First-principles data

Interstitial Cd in diamond cubic Si (space group Fd-3m) (charge +1, spin 1/2, about Td symmetry, nucleus: Si with 4 Si at 2.35 Å, 9.73 Å from the atom with the most spin, mean of 12 alike) was studied in PBEsol on HSE06 geometries (remark: this charge is never the stable one; probably depends on the cell's size), where its spin density integrated over the atom's Voronoi cell equals 0.005 electrons.